Simulation summary

| Compound | Symmetry | Case | Theory | Remark | Result |
|---|---|---|---|---|---|
| 4H-SiC | - | Al–F defect pair (Al_Si–F_C), 4H polytype, charge +1, spin 1/2, on the hexagonal site of Si and the quasi-cubic site of C, about Cs symmetry, nucleus: Si with 4 C at 1.87 to 1.89 Å, 3.08 Å from the atom with the most spin | r2SCAN on HSE06 geometries | this charge is never the stable one | spin density integrated over the atom's Voronoi cell 0.009 electrons |
| ferroelectric orthorhombic HfO2 | - | Si–Zr defect pair (Si_Hf–Zr_Hf), charge -1, spin 1/2, about C1 symmetry, nucleus: O with 1 Si at 1.68 Å and 2 Hf at 2.17 to 2.22 Å, 1.68 Å from the atom with the most spin | r2SCAN on HSE06 geometries | the electron may be partly the host's own | spin density integrated over the atom's Voronoi cell 0.063 electrons |
| low quartz (SiO2) | - | Sn–Sn defect pair (Sn_Si–Sn_Si), charge -1, spin 1/2, about C1 symmetry, nucleus: Si with 4 O at 1.59 to 1.62 Å, 4.89 Å from the atom with the most spin | DD-PBE0 on HSE06 geometries | a lower, rearranged state exists | spin density integrated over the atom's Voronoi cell 0.005 electrons |
| Si | - | S–S defect pair (S_Si–S_Si), charge +1, spin 1/2, about D3d symmetry, nucleus: Si with 4 Si at 2.35 to 2.37 Å, 2.36 Å from the atom with the most spin, mean of 12 alike | r2SCAN on HSE06 geometries | probably depends on the cell's size; sensitive to the k-mesh | spin density integrated over the atom's Voronoi cell 0.009 electrons |
| GaP | - | Cd–Cd defect pair (Cd_Ga–Cd_Ga), charge -1, spin 1/2, about C2v symmetry, nucleus: P with 4 Ga at 2.35 to 2.36 Å, 6.61 Å from the atom with the most spin, mean of 4 alike | PBEsol on HSE06 geometries | - | spin density integrated over the atom's Voronoi cell 0.015 electrons |
| β-Si3N4 | - | B–Ti defect pair (B_Si–Ti_Si), charge 0, spin 1/2, about Cs symmetry, nucleus: Ti with 4 N at 1.86 to 1.96 Å, part of the defect, 1.96 Å from the atom with the most spin | PBEsol on HSE06 geometries | - | spin density integrated over the atom's Voronoi cell -0.005 electrons |
| Si2N2O | Cmc21 | Al on Si's site next to F on O's site, charge -1, spin 1/2, about C1 symmetry, nucleus: F with 1 Al at 1.84 Å and 1 Si at 1.93 Å, part of the defect, 1.93 Å from the atom with the most spin | HSE06 hybrid DFT | this charge is never the stable one | spin density integrated over the atom's Voronoi cell 0.154 electrons; PAW-sphere s spin population of the atom 0.009 electrons; Np↑ − Np↓ in the atom's PAW sphere 0.102 electrons |
| ordered Hf0.5Zr0.5O2 | Pc | La–Ta defect pair (La_Zr–Ta_Hf), polar orthorhombic phase, Hf and Zr in alternate (001) planes, charge +1, spin 1/2, about C1 symmetry, nucleus: Ta with 7 O at 1.93 to 2.24 Å, part of the defect, 5.12 Å from the atom with the most spin | PBEsol on HSE06 geometries | a lower, rearranged state exists | spin density integrated over the atom's Voronoi cell 0.000 electrons |
| m-ZrO2 | - | Ti–vacancy defect pair (Ti_Zr–V_O), charge 0, spin 1, on the O site with 3 Zr at a mean 2.09 Å, about C1 symmetry, nucleus: Zr with 6 O at 2.03 to 2.26 Å, 3.39 Å from the atom with the most spin | r2SCAN on HSE06 geometries | - | spin density integrated over the atom's Voronoi cell 0.190 electrons |
| hexagonal La2O3 | P-3m1 | Y incorporated on the La sublattice, charge +1, spin 1/2, about C1 symmetry, nucleus: La with 7 O at 2.30 to 2.85 Å, 2.85 Å from the atom with the most spin | DD-PBE0 on HSE06 geometries | - | spin density integrated over the atom's Voronoi cell 0.002 electrons |
| ZnO | - | Ag–F defect pair (Ag_Zn–F_O), charge +1, spin 1/2, about Cs symmetry, nucleus: Ag with 3 O at 2.05 to 2.14 Å, part of the defect and with the most spin | PBEsol on HSE06 geometries | - | spin density integrated over the atom's Voronoi cell 0.327 electrons |
| cubic Y2O3 | Ia-3 | F on O's site next to F on O's site, charge -1, spin 1/2, about C1 symmetry, nucleus: Y with 4 O at 2.19 to 2.34 Å and 1 F at 2.34 Å, with the most spin | DD-PBE0 on HSE06 geometries | - | spin density integrated over the atom's Voronoi cell 0.214 electrons |
| zircon-type HfSiO4 | - | Al–Ti defect pair (Al_Si–Ti_Hf), charge 0, spin 1/2, about Cs symmetry, nucleus: O with 1 Si at 1.63 Å and 2 Hf at 2.11 to 2.29 Å, 2.85 Å from the atom with the most spin, mean of 2 alike | r2SCAN on HSE06 geometries | - | spin density integrated over the atom's Voronoi cell 0.025 electrons |